Simulation summary

Calculations on C₂Co₆MgTi (P4/mmm) with GGA-PBEsol (remark: without LO-TO splitting) yield a top zone-centre optical mode of 760 cm⁻¹.
With PBE+D3(BJ), we obtain for NbS₂ (P6₃/mmc) a ρλ figure of merit for c-axis transport of 28.07 10⁻¹⁶ Ω m².
Calculations on Ca3Hf3Al2C2 (P-4m2) (+0.5% uniaxial strain along [110]) with GGA-PBE yield a density of states N(E) averaged over approximately E_F ± 0.2 eV of 0.342 states/eV per atom, an E(ε) − E(0) of 0.248 meV atom⁻¹ and a uniaxial stress σ (positive in tension) of 0.805 GPa.
With GGA-PBEsol, we obtain for InN₃Sc₂ (I4/mmm) a min. optical phonon freq. at Γ (imag. as negative) of 133.7 cm⁻¹.